Relaxed structures from a DFT study of HNMe2 adsorbed on bare NiO(100)

They can include metastable forms and reference structures, such as a clean host or a free molecule. Learned potentials proposed many of the starting structures, and made any amorphous part.

A slab (C2H7NNi48O48), relaxed in r2SCAN+rVV10 with the first 32 atoms held:
106
Lattice="11.7369 0 0 0 11.7369 0 0 0 25" pbc="T T F"
O 1.479 1.464 5
O 4.413 1.464 5
O 7.348 1.464 5
O 10.282 1.464 5
Ni 0.016 2.931 5.016
Ni 2.951 2.931 5.016
Ni 5.885 2.931 5.016
Ni 8.819 2.931 5.016
O 1.479 4.398 5
O 4.413 4.398 5
O 7.348 4.398 5
O 10.282 4.398 5
Ni 0.016 5.865 5.016
Ni 2.951 5.865 5.016
Ni 5.885 5.865 5.016
Ni 8.819 5.865 5.016
O 1.479 7.332 5
O 4.413 7.332 5
O 7.348 7.332 5
O 10.282 7.332 5
Ni 0.016 8.799 5.016
Ni 2.951 8.799 5.016
Ni 5.885 8.799 5.016
Ni 8.819 8.799 5.016
O 1.479 10.266 5
O 4.413 10.266 5
O 7.348 10.266 5
O 10.282 10.266 5
Ni 0.016 11.733 5.016
Ni 2.951 11.733 5.016
Ni 5.885 11.733 5.016
Ni 8.819 11.733 5.016
Ni 1.456 1.469 7.059
Ni 4.397 1.463 7.057
Ni 7.332 1.462 7.057
Ni 10.273 1.47 7.069
O 2.935 2.932 7.057
O 5.865 2.931 7.058
O 8.796 2.927 7.056
O 11.73 2.931 7.085
Ni 1.458 4.393 7.065
Ni 4.397 4.399 7.057
Ni 7.332 4.398 7.057
Ni 10.272 4.392 7.059
O 2.933 5.867 7.056
O 5.865 5.865 7.059
O 8.795 5.869 7.053
O 11.735 5.87 7.057
Ni 1.464 7.332 7.058
Ni 4.398 7.333 7.058
Ni 7.331 7.333 7.058
Ni 10.265 7.332 7.057
O 2.931 8.799 7.059
O 5.865 8.799 7.059
O 8.799 8.799 7.059
O 11.733 8.799 7.058
Ni 1.464 10.267 7.057
Ni 4.399 10.265 7.057
Ni 7.332 10.266 7.058
Ni 10.265 10.266 7.057
O 2.934 11.73 7.053
O 5.865 11.733 7.059
O 8.799 11.733 7.057
O 11.731 11.73 7.056
O 1.471 1.435 9.095
O 10.227 1.439 9.136
O 4.385 1.464 9.12
O 7.312 1.465 9.12
Ni 2.913 2.93 9.09
Ni 5.844 2.93 9.099
Ni 8.776 2.931 9.088
O 1.476 4.425 9.117
O 4.386 4.396 9.121
O 7.312 4.396 9.119
O 10.221 4.421 9.097
Ni 2.916 5.87 9.096
Ni 5.844 5.865 9.1
Ni 8.773 5.87 9.091
Ni 11.712 5.867 9.09
O 1.446 7.336 9.121
O 4.384 7.334 9.12
O 7.314 7.334 9.121
O 10.251 7.335 9.121
Ni 2.911 8.799 9.1
Ni 5.845 8.799 9.101
Ni 8.779 8.799 9.1
Ni 11.713 8.798 9.099
O 1.446 10.263 9.12
O 4.384 10.264 9.121
O 7.315 10.265 9.12
O 10.252 10.262 9.121
Ni 2.917 11.727 9.09
Ni 5.845 11.733 9.1
Ni 8.775 11.73 9.098
Ni 11.711 11.729 9.088
Ni 11.73 2.94 9.245
N 11.692 2.926 11.33
H 1.379 1.397 11.54
H 10.925 2.276 11.485
H 10.406 4.575 11.498
H 2.006 3.042 11.707
H 0.396 4.939 11.667
C 11.345 4.224 11.922
C 1.168 2.382 11.951
H 1.077 2.328 13.042
H 11.269 4.166 13.014

A slab (C2H7NNi48O48), relaxed in r2SCAN+rVV10 with the first 32 atoms held:
106
Lattice="11.7369 0 0 0 11.7369 0 0 0 25" pbc="T T F"
O 1.479 1.464 5
O 4.413 1.464 5
O 7.348 1.464 5
O 10.282 1.464 5
Ni 0.016 2.931 5.016
Ni 2.951 2.931 5.016
Ni 5.885 2.931 5.016
Ni 8.819 2.931 5.016
O 1.479 4.398 5
O 4.413 4.398 5
O 7.348 4.398 5
O 10.282 4.398 5
Ni 0.016 5.865 5.016
Ni 2.951 5.865 5.016
Ni 5.885 5.865 5.016
Ni 8.819 5.865 5.016
O 1.479 7.332 5
O 4.413 7.332 5
O 7.348 7.332 5
O 10.282 7.332 5
Ni 0.016 8.799 5.016
Ni 2.951 8.799 5.016
Ni 5.885 8.799 5.016
Ni 8.819 8.799 5.016
O 1.479 10.266 5
O 4.413 10.266 5
O 7.348 10.266 5
O 10.282 10.266 5
Ni 0.016 11.733 5.016
Ni 2.951 11.733 5.016
Ni 5.885 11.733 5.016
Ni 8.819 11.733 5.016
Ni 1.464 1.463 7.058
Ni 4.404 1.469 7.063
Ni 7.326 1.47 7.06
Ni 10.266 1.464 7.057
O 2.927 2.93 7.057
O 5.862 2.932 7.085
O 8.802 2.934 7.057
O 11.734 2.931 7.058
Ni 1.465 4.399 7.057
Ni 4.404 4.393 7.06
Ni 7.325 4.392 7.07
Ni 10.267 4.399 7.057
O 2.928 5.869 7.053
O 5.869 5.868 7.056
O 8.8 5.865 7.057
O 11.734 5.866 7.059
Ni 1.463 7.333 7.057
Ni 4.397 7.332 7.057
Ni 7.334 7.332 7.057
Ni 10.267 7.332 7.058
O 2.931 8.799 7.059
O 5.865 8.799 7.058
O 8.8 8.799 7.059
O 11.733 8.799 7.059
Ni 1.463 10.266 7.058
Ni 4.397 10.267 7.057
Ni 7.333 10.267 7.057
Ni 10.267 10.266 7.057
O 2.928 11.731 7.055
O 5.864 11.728 7.056
O 8.803 11.731 7.053
O 11.733 11.734 7.059
O 4.357 1.435 9.116
O 7.344 1.44 9.095
O 1.445 1.466 9.121
O 10.255 1.466 9.121
Ni 2.913 2.931 9.09
Ni 8.784 2.933 9.088
Ni 11.716 2.931 9.099
O 1.447 4.397 9.121
O 4.361 4.43 9.1
O 7.341 4.423 9.137
O 10.256 4.397 9.121
Ni 2.905 5.872 9.091
Ni 5.844 5.872 9.087
Ni 8.785 5.87 9.098
Ni 11.714 5.866 9.1
O 1.446 7.335 9.121
O 4.384 7.337 9.119
O 7.315 7.337 9.121
O 10.253 7.334 9.12
Ni 2.91 8.8 9.1
Ni 5.846 8.801 9.099
Ni 8.78 8.8 9.1
Ni 11.714 8.8 9.101
O 1.446 10.265 9.12
O 4.384 10.263 9.121
O 7.316 10.264 9.12
O 10.253 10.265 9.121
Ni 2.907 11.729 9.096
Ni 5.845 11.732 9.089
Ni 8.785 11.728 9.091
Ni 11.714 11.734 9.1
Ni 5.845 2.921 9.245
N 5.859 2.982 11.328
H 6.441 3.805 11.471
H 4.109 4.126 11.485
H 7.511 1.703 11.562
H 5.93 0.934 11.735
H 3.892 2.375 11.666
C 4.536 3.222 11.916
C 6.509 1.833 11.967
H 4.584 3.314 13.007
H 6.553 1.944 13.057

A slab (C2H7NNi48O48), relaxed in r2SCAN+rVV10 with the first 32 atoms held:
106
Lattice="11.7369 0 0 0 11.7369 0 0 0 25" pbc="T T F"
O 1.479 1.464 5
O 4.413 1.464 5
O 7.348 1.464 5
O 10.282 1.464 5
Ni 0.016 2.931 5.016
Ni 2.951 2.931 5.016
Ni 5.885 2.931 5.016
Ni 8.819 2.931 5.016
O 1.479 4.398 5
O 4.413 4.398 5
O 7.348 4.398 5
O 10.282 4.398 5
Ni 0.016 5.865 5.016
Ni 2.951 5.865 5.016
Ni 5.885 5.865 5.016
Ni 8.819 5.865 5.016
O 1.479 7.332 5
O 4.413 7.332 5
O 7.348 7.332 5
O 10.282 7.332 5
Ni 0.016 8.799 5.016
Ni 2.951 8.799 5.016
Ni 5.885 8.799 5.016
Ni 8.819 8.799 5.016
O 1.479 10.266 5
O 4.413 10.266 5
O 7.348 10.266 5
O 10.282 10.266 5
Ni 0.016 11.733 5.016
Ni 2.951 11.733 5.016
Ni 5.885 11.733 5.016
Ni 8.819 11.733 5.016
O 2.934 -0.001 7.057
Ni 1.457 1.458 7.068
Ni 4.398 1.464 7.057
Ni 7.333 1.464 7.058
Ni 10.273 1.459 7.062
O 0 2.934 7.056
O 2.932 2.931 7.057
O 5.865 2.931 7.059
O 8.797 2.934 7.054
Ni 1.465 4.398 7.057
Ni 4.398 4.398 7.058
Ni 7.331 4.399 7.058
Ni 10.266 4.398 7.056
O 2.932 5.865 7.059
O 5.865 5.865 7.059
O 8.799 5.865 7.059
O 11.734 5.865 7.058
Ni 1.464 7.333 7.057
Ni 4.399 7.332 7.058
Ni 7.331 7.332 7.058
Ni 10.265 7.332 7.057
O 2.935 8.797 7.054
O 5.865 8.8 7.059
O 8.796 8.796 7.055
O 11.733 8.793 7.055
Ni 1.457 10.271 7.06
Ni 4.397 10.266 7.057
Ni 7.333 10.266 7.058
Ni 10.273 10.271 7.062
O 5.865 11.733 7.058
O 8.796 11.733 7.057
O 11.73 11.734 7.085
O 1.473 1.491 9.132
O 4.387 1.462 9.121
O 7.316 1.462 9.121
O 10.23 1.496 9.108
Ni 2.916 2.936 9.097
Ni 5.846 2.931 9.1
Ni 8.775 2.937 9.093
Ni 11.711 2.94 9.085
O 1.447 4.403 9.12
O 4.384 4.4 9.12
O 7.315 4.4 9.121
O 10.252 4.404 9.119
Ni 2.911 5.866 9.1
Ni 5.845 5.866 9.101
Ni 8.778 5.866 9.1
Ni 11.714 5.867 9.099
O 1.447 7.33 9.121
O 4.384 7.331 9.121
O 7.314 7.33 9.12
O 10.252 7.328 9.12
Ni 2.915 8.795 9.093
Ni 5.845 8.8 9.1
Ni 8.775 8.795 9.095
Ni 11.712 8.797 9.088
O 1.473 10.242 9.096
O 10.227 10.237 9.112
O 4.385 10.269 9.121
O 7.314 10.268 9.121
Ni 2.913 11.735 9.088
Ni 5.847 11.734 9.099
Ni 8.782 11.732 9.09
Ni 11.717 11.723 9.241
N 11.728 0.108 11.318
H 0.366 1.048 11.421
H 9.771 0.838 11.46
H 1.906 11.02 11.583
H 9.945 10.823 11.694
H 0.57 9.891 11.797
C 10.387 0.06 11.913
C 0.901 10.913 11.991
H 10.416 0.204 12.999
H 0.923 11.078 13.075

A slab (C2H7NNi48O48), relaxed in r2SCAN+rVV10 with the first 32 atoms held:
106
Lattice="11.7369 0 0 0 11.7369 0 0 0 25" pbc="T T F"
O 1.479 1.464 5
O 4.413 1.464 5
O 7.348 1.464 5
O 10.282 1.464 5
Ni 0.016 2.931 5.016
Ni 2.951 2.931 5.016
Ni 5.885 2.931 5.016
Ni 8.819 2.931 5.016
O 1.479 4.398 5
O 4.413 4.398 5
O 7.348 4.398 5
O 10.282 4.398 5
Ni 0.016 5.865 5.016
Ni 2.951 5.865 5.016
Ni 5.885 5.865 5.016
Ni 8.819 5.865 5.016
O 1.479 7.332 5
O 4.413 7.332 5
O 7.348 7.332 5
O 10.282 7.332 5
Ni 0.016 8.799 5.016
Ni 2.951 8.799 5.016
Ni 5.885 8.799 5.016
Ni 8.819 8.799 5.016
O 1.479 10.266 5
O 4.413 10.266 5
O 7.348 10.266 5
O 10.282 10.266 5
Ni 0.016 11.733 5.016
Ni 2.951 11.733 5.016
Ni 5.885 11.733 5.016
Ni 8.819 11.733 5.016
Ni 1.464 1.464 7.058
Ni 4.399 1.463 7.057
Ni 7.332 1.464 7.059
Ni 10.265 1.463 7.057
O 2.931 2.93 7.057
O 5.865 2.931 7.059
O 8.799 2.93 7.059
O 11.733 2.93 7.056
Ni 1.463 4.4 7.059
Ni 4.397 4.399 7.061
Ni 7.332 4.398 7.059
Ni 10.267 4.399 7.06
O 2.931 5.864 7.069
O 5.865 5.865 7.059
O 8.798 5.864 7.059
O 11.73 5.863 7.068
Ni 1.463 7.331 7.057
Ni 4.397 7.332 7.06
Ni 7.332 7.332 7.059
Ni 10.267 7.332 7.059
O 2.933 8.802 7.057
O 5.866 8.8 7.058
O 8.798 8.8 7.058
O 11.732 8.803 7.057
Ni 1.464 10.267 7.058
Ni 4.399 10.267 7.058
Ni 7.332 10.266 7.059
Ni 10.266 10.267 7.058
O 2.931 11.734 7.059
O 5.865 11.734 7.059
O 8.799 11.734 7.059
O 11.733 11.734 7.059
O 1.448 1.465 9.119
O 4.384 1.462 9.117
O 7.317 1.463 9.118
O 10.25 1.462 9.117
Ni 2.919 2.922 9.093
Ni 5.848 2.93 9.101
Ni 8.777 2.93 9.102
Ni 11.705 2.923 9.092
O 1.448 4.383 9.113
O 4.386 4.393 9.12
O 7.317 4.399 9.119
O 10.248 4.393 9.12
Ni 2.916 5.869 9.13
Ni 5.846 5.866 9.101
Ni 8.78 5.866 9.101
Ni 11.714 5.87 9.129
O 1.448 7.347 9.099
O 4.389 7.337 9.116
O 7.317 7.332 9.118
O 10.244 7.338 9.115
Ni 2.912 8.803 9.098
Ni 5.847 8.8 9.101
Ni 8.779 8.8 9.101
Ni 11.712 8.803 9.098
O 1.448 10.269 9.117
O 4.383 10.268 9.118
O 7.317 10.267 9.118
O 10.25 10.268 9.118
Ni 2.911 11.732 9.102
Ni 5.846 11.733 9.102
Ni 8.779 11.733 9.102
Ni 11.714 11.732 9.102
H 0.236 6.244 11.166
H 2.671 6.232 11.17
H 1.445 4.099 11.293
H 3.527 4.875 11.969
H 11.101 4.89 11.953
C 0.245 5.527 12.027
C 2.65 5.518 12.033
N 1.445 4.725 12.093
H 2.74 6.147 12.923
H 0.154 6.154 12.918
